Compound; Symmetry; Method; Result; measured
KUO2(NO3)3; C2/c; DFT (r2SCAN); hole mass (along c) 7.4 m_e; -
CrFe3Ca4O10; P21/c, #14; r²SCAN+U; "hole mass (along b) 2.4 m_e; hole mass (along a) 2.5 m_e"; -
CsAcVS4; P21/m; r²SCAN+rVV10; "hole mass (at 5° from a) 2.2 m_e; hole mass (along b) 22 m_e; hole mass (at 5° from the normal to the ab plane) 23 m_e"; -
Tb2OS2; P21/c, #14; DFT (r2SCAN); "hole mass (at 13° from c) 0.50 m_e; hole mass (at 13° from the normal to the bc plane) 2.6 m_e; hole mass (along b) 2.7 m_e"; -
suolunite (Ca2Si2O5(OH)2·H2O); Fdd2, #43; DFT (r2SCAN); "hole mass (along c) 5.2 m_e; hole mass (along a) 5.5 m_e; hole mass (along b) 9.3 m_e"; -
PaEr2Rb2S6; C2/m, #12; r²SCAN+rVV10; hole mass (at 2° from a) 34 m_e; -
CaAuBr4; P21/c; r²SCAN+rVV10; "hole mass (at 25° from the normal to the bc plane) 2.6 m_e; hole mass (at 6° from [10−1]) 3.6 m_e; hole mass (along b) 20 m_e"; -
PbTe (lead monotelluride); Cm, #8; r²SCAN+rVV10; "hole mass (at 8° from the normal to the ab plane) 0.26 m_e; hole mass (along b) 0.65 m_e; hole mass (at 8° from a) 2.9 m_e"; PbTe (halite, Fm-3m): hole mass 0.14 m_e (density-of-states)
AuK2I; P21/m, #11; r²SCAN+rVV10; "hole mass (at 2° from the normal to the bc plane) 1.2 m_e; hole mass (along b) 2.9 m_e; hole mass (at 2° from c) 3.3 m_e"; -
C26H19N3O6; C2, #5; r²SCAN+rVV10; "hole mass (along c) 0.99 m_e; hole mass (along b) 19 m_e"; -
Y3K9Si12O32F2; P-1, #2; DFT (r2SCAN); "hole mass (at 3° from a) 5.5 m_e; hole mass (at 4° from the normal to the ac plane) 38 m_e"; -
WIn6MgO12; P-1, #2; r²SCAN+U; "hole mass (at 4° from [1−11]) 14 m_e; hole mass (at 17° from [10−1]) 20 m_e"; -